DFT-PBEsol predicts that Al$_6$P$_3$As$_2$Sb (space group C2) (shear strain of +3.6% between the [010] and [001] directions) has a hole conductivity effective mass (directional harmonic mean) of 0.275 m_0, an elastic strain energy of 4.746 meV/atom and a shear stress component of 1.868 GPa.

PBE+D3(BJ) gives I-gold monobromide (space group I4$_1$/amd) (shear strain of +1.2% between the [001] and [100] directions) a hole conductivity effective mass (directional harmonic mean) of 0.417 m_0, an elastic strain energy of 0.004 meV/atom and a shear stress component of 0.004 GPa.

DFT-PBEsol gives cubic barium titanium oxide (space group Pm$\bar{3}$m) (ε_[110] = +0.5%, uniaxial) (remark: doubtful) a hole conductivity effective mass (directional harmonic mean) of 1.146 m_0.

rev-vdW-DF2 predicts that AlB$_5$P$_6$ (space group Pm) has a hole conductivity effective mass (directional harmonic mean) of 0.352 m_0.